Computed values

DFT (r2SCAN) run on Cs2FeF6 (P-3m1), (11-20) surface, 12.2 Å film finished: net spin moment = 0.4 μB per atom
PBEsol+D3(BJ) run on TeAsI (#11), atomically thin sheet, 1 layer thick finished: IP = 5.5 eV